Al3SiCN3 [Pm] | hybrid DFT (HSE06) | calculated band gap 4.76 eV
TiGa15Bi8P8 [C2], (011) surface | r2SCAN+rVV10 | surface energy 0.70 J/m²
BiLiS$_{2}$ [R$\bar{3}$m] | hybrid DFT (HSE06) | calculated least direct gap 1.99 eV
silicon monotelluride(010) [Cmc2$_{1}$] | r2SCAN+rVV10 | surface energy 0.16 J/m²
Rb2LiTbCl6 [Fm-3m] | r2SCAN+rVV10 | density 3.37 g/cm³ | energy above competing phases 10 meV/atom
Bi$_{3}$Y$_{5}$ [P6$_{3}$/mcm] | r2SCAN+rVV10 | shear modulus 36 GPa | Young's modulus 91 GPa
Ca$_{2}$F$_{6}$Mn [P4$_{2}$/mnm] | r2SCAN+U | volume 14.9 Å³ per atom
Cu$_{3}$Ti$_{2}$(001) [P4/nmm] | DFT (r2SCAN) | surface energy 2.21 J/m²
AsF$_{5}$Tl$_{2}$ [Cm] | r2SCAN+rVV10 | volume 17.1 Å³ per atom
Li$_{24}$Nb$_{7}$O$_{32}$V [R3m] | DFT (r2SCAN) | shear modulus 65 GPa | Young's modulus 160 GPa
ZnInGaO4 [Imma], (211) surface | DFT (r2SCAN) (remark: may be polar) | surface energy 1.28 J/m²
Cu$_{3}$Pb [P6$_{3}$/mmc] | DFT (r2SCAN) | volume 15.3 Å³ per atom
La$_{2}$NbO$_{5}$ [Pnma] | hybrid DFT (HSE06) | volume 16.1 Å³ per atom
Fe$_{2}$RbSe$_{3}$ [Cmcm] | DFT (r2SCAN) | volume 27.1 Å³ per atom
AlMgY [P$\bar{6}$2m] | DFT (r2SCAN) | net magnetic moment 0.00 μB per atom
IrSr$_{4}$Zn$_{3}$ [Pmm2] | DFT (r2SCAN) | net magnetic moment 0.00 μB per atom
Cu$_{6}$GeZn [P$\bar{6}$m2] | r2SCAN+rVV10 | volume 11.9 Å³ per atom
La$_{32}$N$_{31}$Sb(100) [Pm$\bar{3}$m] | DFT (r2SCAN) | surface energy 0.48 J/m²
Hf15AgSi16 [Cm] | DFT (r2SCAN) | formation energy -0.74 eV per atom
C$_{5}$H$_{9}$ON [P2$_{1}$/c] | r2SCAN+rVV10 | bulk modulus 14 GPa
GaLa$_{3}$Ni$_{3}$ [Cmcm] | DFT (r2SCAN) | density 7.42 g/cm³ | energy above competing phases 18 meV/atom | cohesive energy 4.48 eV/atom | states at Fermi level 0.84 per eV per atom
Ga$_{2}$NTa$_{4}$(010) [Pbam] | r2SCAN+rVV10 | surface energy 2.51 J/m²
BaNaSn [Pnma] | r2SCAN+rVV10 | formation energy -0.49 eV per atom
Ga$_{2}$O$_{8}$V$_{3}$ [C2/c] | r2SCAN+U | calculated least direct gap 0.70 eV